Calculated properties

compound  symmetry  functional  result
orthorhombic Ga$_{4}$Ni$_{5}$Sr$_{2}$  Fmmm, orthorhombic  r²SCAN  average Bader volume per Sr atom 18.2 Å3; average Bader volume per Ni atom 16.7 Å3; average Bader volume per Ga atom 17.0 Å3
tetragonal Ga$_{4}$Au$_{4}$Ba  P4$_{2}$/nmc, tetragonal  r²SCAN  average Bader volume per Ba atom 26.2 Å3; average Bader volume per Au atom 24.7 Å3; average Bader volume per Ga atom 15.7 Å3
CrTaTe4  #12  r²SCAN+rVV10  average Bader volume per Cr atom 11.9 Å3; average Bader volume per Ta atom 15.6 Å3; average Bader volume per Te atom 34.7 Å3
tetragonal AuPd$_{9}$Zr$_{2}$  P4/mmm, tetragonal  r²SCAN  average Bader volume per Zr atom 12.3 Å3; average Bader volume per Pd atom 16.4 Å3; average Bader volume per Au atom 18.1 Å3
monoclinic VSbS$_{2}$  C2/c, monoclinic  r²SCAN  average Bader volume per V atom 9.4 Å3; average Bader volume per Sb atom 28.1 Å3; average Bader volume per S atom 22.8 Å3
orthorhombic InAgF$_{4}$  Cmmm, orthorhombic  r²SCAN  average Bader volume per Ag atom 19.9 Å3; average Bader volume per In atom 11.8 Å3; average Bader volume per F atom 16.2 Å3
orthorhombic AuZr$_{3}$O  Cmcm, orthorhombic  r²SCAN  average Bader volume per Zr atom 16.1 Å3; average Bader volume per Au atom 28.4 Å3; average Bader volume per O atom 10.7 Å3
orthorhombic Rh$_{5}$BaP$_{3}$  Cmcm, orthorhombic  r²SCAN  average Bader volume per Ba atom 23.4 Å3; average Bader volume per Rh atom 15.9 Å3; average Bader volume per P atom 14.7 Å3